Calculated properties

crystal, space group, system, functional, remark, result
strontium copper silicide (Sr2CuSi), R3m, -, HSE06 hybrid DFT, -, calculated band gap 0.00 eV
SnGeS4, P-42c, on the lattice of SnGeSe4, DFT (PBEsol), -, calculated band gap 1.08 eV
Ni5SiP, P4/mmm, -, HSE06 hybrid DFT, -, volume 10.8 Å³/atom
rubidium potassium technetium oxide (Rb2KTcO4), I-4, at 7.5 GPa, r2SCAN meta-GGA, without LO-TO splitting, top optical phonon 836 cm-1